Simulation summary

Task: estimate the r²SCAN+rVV10 result for CuAlO₂(011̄2) [R3̄m] with an In(101) [I4/mmm] overlayer.
Answer: minimum distance across the interface d_min 2.57 angstrom and interfacial dipole shift 0.366 eV

Q: What does r²SCAN+rVV10 give for CaPtO₃(001) [Cmcm] with a TiW(100) [Fd3̄m] [bcc (100)] overlayer?
A: The minimum distance across the interface d_min is 1.89 angstrom.

Q: What does r²SCAN+rVV10 give for MgTe₂(100) [Pa3̄] with a PdCoO₂(011̄5) [R3̄m] overlayer?
A: The minimum distance across the interface d_min is 1.95 angstrom and the interfacial dipole shift is -0.763 eV.

Task: estimate the r²SCAN+rVV10 result for Fm-3m Cu(110) on P42/nmc ZrO2(100), fit 3.
Answer: minimum distance across the interface d_min 1.97 angstrom and interfacial dipole shift 1.56 eV

Q: What does r²SCAN+rVV10 give for Ba₂HfS₄(001) [I4/mmm] with a Ti₅Al₂C₃(0001) [R3̄m] overlayer?
A: The minimum distance across the interface d_min is 2.41 angstrom and the interfacial dipole shift is 2.96 eV.

Task: estimate the r²SCAN+rVV10 result for Pm-3m NiAl(110) on Ia-3 In2O3(110).
Answer: minimum distance across the interface d_min 1.76 angstrom and interfacial dipole shift 0.892 eV

Task: estimate the r²SCAN+rVV10 result for GaSb(110) [F4̄3m] with a Rh(110) [Fm3̄m] overlayer, lattice match 2.
Answer: minimum distance across the interface d_min 2.51 angstrom and interfacial dipole shift 0.142 eV

Task: estimate the r²SCAN+rVV10 result for BaTiO₃(010) [Amm2] with a SrTl(110) [Pm3̄m] overlayer.
Answer: minimum distance across the interface d_min 2.47 angstrom and interfacial dipole shift -0.462 eV

Q: What does r²SCAN+rVV10 give for Ge(100) [Fd3̄m] with an YCuS₂(100) [Pnma] overlayer?
A: The minimum distance across the interface d_min is 2.37 angstrom and the interfacial dipole shift is -0.357 eV.

Task: estimate the r²SCAN+rVV10 result for Fm-3m LaH2(110) on P21/c La2SiO5(010).
Answer: minimum distance across the interface d_min 2.31 angstrom and interfacial dipole shift -0.318 eV

Q: What does r²SCAN+rVV10 give for CuI(101̄0) [P6₃mc] with an AuSn₄(110) [Ccce] overlayer?
A: The minimum distance across the interface d_min is 2.57 angstrom and the interfacial dipole shift is -0.530 eV.

Q: What does r²SCAN+rVV10 give for CaF₂(111) [Fm3̄m] with a WSi₂(110) [I4/mmm] overlayer?
A: The minimum distance across the interface d_min is 2.21 angstrom and the interfacial dipole shift is 1.14 eV.

Task: estimate the r²SCAN+rVV10 result for Te(101̄0) [P3₁21] with a TiW(100) [Fd3̄m] [bcc (100)] overlayer.
Answer: minimum distance across the interface d_min 2.72 angstrom and interfacial dipole shift -0.689 eV

Q: What does r²SCAN+rVV10 give for BaMg₂Sb₂(0001) [P3̄m1] with a Th(111) [Fm3̄m] overlayer?
A: The minimum distance across the interface d_min is 3.14 angstrom and the interfacial dipole shift is 0.395 eV.

Q: What does r²SCAN+rVV10 give for Ca₃VN₃(100) [Cmcm] with an Ir₃Si(001) [I4/mcm] overlayer?
A: The minimum distance across the interface d_min is 1.97 angstrom and the interfacial dipole shift is 3.23 eV.

Q: What does r²SCAN+rVV10 give for BAs(111)B [F4̄3m] with a Cu(111) [Fm3̄m] overlayer?
A: The minimum distance across the interface d_min is 1.89 angstrom and the interfacial dipole shift is -0.318 eV.

Q: What does r²SCAN+rVV10 give for Ca₂PI(101̄4) [R3̄m] with a Bi(011̄2) [R3̄m] overlayer?
A: The minimum distance across the interface d_min is 2.80 angstrom and the interfacial dipole shift is 0.727 eV.

Q: What does r²SCAN+rVV10 give for Pm-3m NbRh3(100) on I4/mmm Ba3In2O6(001)?
A: The minimum distance across the interface d_min is 1.83 angstrom and the interfacial dipole shift is 1.74 eV.

Q: What does r²SCAN+rVV10 give for P42/mnm TaO2(101) on P63/mmc CuAlO2(11-20), fit 2?
A: The minimum distance across the interface d_min is 1.81 angstrom and the interfacial dipole shift is 0.895 eV.

Task: estimate the r²SCAN+rVV10 result for SrCaGe(100) [Pnma] with a V₅Si₃(100) [I4/mcm] overlayer.
Answer: minimum distance across the interface d_min 2.52 angstrom and interfacial dipole shift 1.87 eV

Q: What does r²SCAN+rVV10 give for P42/mnm MoO2(101) on C2/c Ta2O5(100)?
A: The minimum distance across the interface d_min is 2.07 angstrom and the interfacial dipole shift is -1.87 eV.

Q: What does r²SCAN+rVV10 give for AlInP₂(100) [P4̄m2] [zincblende (110)] with a CuAl₂(101) [I4/mcm] overlayer?
A: The minimum distance across the interface d_min is 2.32 angstrom and the interfacial dipole shift is 0.0676 eV.

Task: estimate the r²SCAN+rVV10 result for CaUO₄(011̄2) [R3̄m] with a CuS(0001) [P6₃/mmc] overlayer.
Answer: minimum distance across the interface d_min 1.96 angstrom

Task: estimate the r²SCAN+rVV10 result for ZnSnAs₂(100) [I4̄2d] with a ZrSiSe(001) [P4/nmm] overlayer.
Answer: minimum distance across the interface d_min 2.46 angstrom and interfacial dipole shift 0.540 eV